DFT results

According to r2SCAN meta-GGA, InPd$_2$Cu (space group Fm-3m, cubic) (in the unit cell of HfPd$_2$In) has a lowest optical phonon at the zone centre (negative if imaginary) of 68.89 cm⁻¹. At the DFT (PBEsol) level, Zn4SSe3 (space group P3m1) (-1.5% biaxial strain in the (0001) plane) shows a lowest optical phonon at the zone centre (negative if imaginary) of 42.50 cm⁻¹, a mean electronic relative permittivity of 6.941 and a long-wavelength refractive index (mean over directions) of 2.635. At the HSE06 hybrid DFT level, ε-Fe$_3$N (remark: doubtful) shows a lowest optical phonon at the zone centre (negative if imaginary) of -92.64 cm⁻¹. At the DFT (PBEsol) level, SrCdZn2In (space group Imm2) shows a lowest optical phonon at the zone centre (negative if imaginary) of 55.47 cm⁻¹, an electron-phonon coupling constant λ of 0.513 and an electrons' mean free path at 300 K of 7.526 nm. At the DFT (PBEsol) level, CoK$_2$F$_2$Br$_2$ (space group C2/m, monoclinic) ((001) plane strained biaxially by +1%) (remark: doubtful: the cell isn't fully relaxed) shows a lowest optical phonon at the zone centre (negative if imaginary) of 64.90 cm⁻¹. According to DFT (PBEsol), Bi$_2$Ca$_2$Ba$_3$O$_2$ (space group P-4m2, tetragonal) has a lowest optical phonon at the zone centre (negative if imaginary) of -196.6 cm⁻¹. At the SevenNet-l3i5 (machine-learned potential) level, CuRh$_2$Hf$_3$ (space group P4/mmm, tetragonal) (remark: doubtful: it relaxed to a cell whose proportions differ from the given one's by over 8%) shows a lowest optical phonon at the zone centre (negative if imaginary) of 42.22 cm⁻¹. At the DFT-LDA level, Cu2AgZn (space group P4/mmm) shows a lowest optical phonon at the zone centre (negative if imaginary) of 151.0 cm⁻¹. According to HISS, Al$_2$Pt$_3$Sr (space group P6/mmm, hexagonal) has a lowest optical phonon at the zone centre (negative if imaginary) of 49.01 cm⁻¹. At the HSE06+D3 level, F (space group R-3m, rhombohedral) (under 4.5 GPa) shows a lowest optical phonon at the zone centre (negative if imaginary) of 25.47 cm⁻¹. According to PBE0+SOC, Ag2Ga2SSeTe2 (space group C2) (+1% biaxial strain in the (001) plane) has a lowest optical phonon at the zone centre (negative if imaginary) of 30.01 cm⁻¹. At the r2SCAN meta-GGA level, TaTl$_2$KO$_4$ (space group Cm, monoclinic) shows a lowest optical phonon at the zone centre (negative if imaginary) of 25.33 cm⁻¹, a mean electronic relative permittivity of 3.867 and a long-wavelength refractive index (mean over directions) of 1.966.